Calculated properties

1. TiO [P-62m], Ag substituting for Ti (3-fold site), 1 in 18: DFT-r2SCAN mean density of states in a window of roughly ±0.4 eV centred on E_F 0.264 states/eV per atom
2. hexagonal uranium rhenium boride UReB₃ [P6₃/mmc], hafnium on the uranium site, substituted fraction x = 1/6: DFT-HSE06 mean density of states in a window of roughly ±0.4 eV centred on E_F 0.248 states/eV per atom
3. NbCo2 [Cmcm]: DFT-r2SCAN mean density of states in a window of roughly ±0.4 eV centred on E_F 1.141 states/eV per atom, spin polarization around the Fermi energy -20.11 %, highest spin magnetic moment among all atomic sites 1.804 μ_B
4. monoclinic La₄Te₂SeS [P2/m]: DFT-HSE06 (remark: doubtful: the average over energy may be far from the value at the Fermi level itself, and can even change the other way) mean density of states in a window of roughly ±0.4 eV centred on E_F 0.362 states/eV per atom
5. Ti2AlN [P63/mmc]: optB88-vdW mean density of states in a window of roughly ±0.4 eV centred on E_F 0.464 states/eV per atom
6. tetragonal intermetallic MoRu₅Al₄ [P4/mmm]: DFT-PBEsol mean density of states in a window of roughly ±0.4 eV centred on E_F 0.693 states/eV per atom
7. tetragonal intermetallic HfPdCu [P4/nmm], cobalt on the palladium site, substituted fraction x = 1/8: GAM mean density of states in a window of roughly ±0.4 eV centred on E_F 0.485 states/eV per atom
8. tetragonal intermetallic ZrBi [P4/nmm], neutral carbon in an interstitial position, cell size N_atoms = 32: EV93 mean density of states in a window of roughly ±0.4 eV centred on E_F 0.608 states/eV per atom
9. hexagonal intermetallic FePt₃ [P6₃/mmc], neutral platinum vacancy, cell size N_atoms = 24: HISS mean density of states in a window of roughly ±0.4 eV centred on E_F 0.334 states/eV per atom, spin polarization around the Fermi energy -18.44 %, highest spin magnetic moment among all atomic sites 3.893 μ_B
10. orthorhombic molybdenum cobalt phosphide MoCoP [Pnma]: r2SCAN+rVV10 mean density of states in a window of roughly ±0.4 eV centred on E_F 0.614 states/eV per atom
11. orthorhombic plutonium cobalt silicide PuCo₂Si₂ [Fmmm]: DFT-r2SCAN mean density of states in a window of roughly ±0.4 eV centred on E_F 0.753 states/eV per atom, highest spin magnetic moment among all atomic sites 4.858 μ_B
12. tetragonal intermetallic MgPt₂Ga [I4/mmm]: DFT-HSE06 mean density of states in a window of roughly ±0.4 eV centred on E_F 0.192 states/eV per atom
13. trigonal Sn₂Pt₃S₂Se₈ [P3m1]: r2SCAN+D3(BJ) mean density of states in a window of roughly ±0.4 eV centred on E_F 0.114 states/eV per atom
14. monoclinic Ta₂Nb₂Se₃S₃ [Pm]: DFT-PBEsol mean density of states in a window of roughly ±0.4 eV centred on E_F 0.424 states/eV per atom, isotropic shear modulus μ (Hill approximation) 53.39 GPa, E_Hill 134.7 GPa, highest Γ-point phonon frequency of the simulation cell 401.4 cm^-1, mixing enthalpy with respect to Pm Nb₄Se₃S₃ and Pm Ta₄Se₃S₃ -3.578 meV per atom, Hill-averaged Poisson ratio 0.262
15. trigonal NbW₃S₅Te₃ [P3m1], neutral tellurium vacancy (site 3 of 3), cell size N_atoms = 36: r2SCAN+rVV10 mean density of states in a window of roughly ±0.4 eV centred on E_F 0.172 states/eV per atom
16. Zr2Cu2P3 [P-1], Sb substituting for P (next to 4 Cu and 3 Zr), 1 in 12: WC mean density of states in a window of roughly ±0.4 eV centred on E_F 0.377 states/eV per atom
17. tetragonal intermetallic Mg₃La₄Y [P4/mmm]: r2SCAN+D3(BJ)-ATM+SOC mean density of states in a window of roughly ±0.4 eV centred on E_F 1.149 states/eV per atom
18. tetragonal yttrium bismuth oxide Y₂BiO₂ [I4/mmm], tantalum on the bismuth site, substituted fraction x = 1/5: DFT-HSE06 mean density of states in a window of roughly ±0.4 eV centred on E_F 0.325 states/eV per atom
19. monoclinic hafnium tungsten molybdenum nitride HfW₃Mo₄N₈ [Pm], selenium on the nitrogen site (site 2 of 8), substituted fraction x = 1/16: DFT-HSE06 mean density of states in a window of roughly ±0.4 eV centred on E_F 0.233 states/eV per atom
20. orthorhombic intermetallic Y₅Ir₂Ga [Fmmm], mercury on the gallium site, substituted fraction x = 1/4: HISS mean density of states in a window of roughly ±0.4 eV centred on E_F 0.712 states/eV per atom
21. trigonal Zr₃IrRhAuZn₃ [P3], neutral rhodium-on-zirconium antisite, cell size N_atoms = 27: AM05 mean density of states in a window of roughly ±0.4 eV centred on E_F 0.587 states/eV per atom
22. tetragonal In₄NPAs₂ [P4̄2m], germanium on the arsenic site, substituted fraction x = 1/8: DFT-r2SCAN mean density of states in a window of roughly ±0.4 eV centred on E_F 0.159 states/eV per atom
23. tetragonal intermetallic ScZrBi [I4/mmm], hafnium on the zirconium site, substituted fraction x = 1/10: optB88-vdW mean density of states in a window of roughly ±0.4 eV centred on E_F 0.970 states/eV per atom
24. trigonal Ta₂TiSi₃C₆ [P3m1], boron on the carbon site (site 5 of 6), substituted fraction x = 1/18: DFT-PBEsol mean density of states in a window of roughly ±0.4 eV centred on E_F 0.318 states/eV per atom
25. hexagonal intermetallic Ba₃Ga₂Al₃ [P6₃/mmc], potassium on the barium site (14-fold site), substituted fraction x = 1/12: rev-vdW-DF2 mean density of states in a window of roughly ±0.4 eV centred on E_F 0.481 states/eV per atom
26. hexagonal intermetallic LaScCu₄ [P6/mmm]: DFT-HSE06 mean density of states in a window of roughly ±0.4 eV centred on E_F 0.558 states/eV per atom
27. tetragonal intermetallic WPt₆In [P4/mmm], neutral tungsten vacancy, cell size N_atoms = 32: DFT-PBEsol mean density of states in a window of roughly ±0.4 eV centred on E_F 0.551 states/eV per atom
28. trigonal tantalum titanium vanadium carbide Ta₃TiV₂C₆ [P3m1], boron on the carbon site (site 2 of 6), substituted fraction x = 1/24: r2SCAN+rVV10 (remark: doubtful: the cells may differ in a second way, such as a distortion that only some of them made, so their differences needn't come from the stated change) mean density of states in a window of roughly ±0.4 eV centred on E_F 0.371 states/eV per atom
29. CdI2-type titanium ditelluride, chlorine on the tellurium site, substituted fraction x = 1/18: BEEF-vdW mean density of states in a window of roughly ±0.4 eV centred on E_F 0.583 states/eV per atom
30. hexagonal scandium indium telluride Sc₁₀In₃Te₃ [P6̄2m]: r2SCAN+rVV10 mean density of states in a window of roughly ±0.4 eV centred on E_F 0.760 states/eV per atom
31. VW5N6 [P-6m2], neutral W vacancy (site 3 of 3), 48-atom cell: DFT (LDA) mean density of states in a window of roughly ±0.4 eV centred on E_F 0.402 states/eV per atom
32. tetragonal LaCu₂GeSi [I4mm], indium on the silicon site, substituted fraction x = 1/5: DFT-HSE06 mean density of states in a window of roughly ±0.4 eV centred on E_F 0.259 states/eV per atom